First-principles data

formula, symmetry, case, functional, remark, 0 K emission peak width (FWHM) for capture of a CBM electron by the 0 charge state [eV]
rutile SnO2, P42/mnm, "Al on Sn's site, net spin 1 μB at charge 0 and 0 μB at charge -1", HISS, such values missed their lab check, 0.57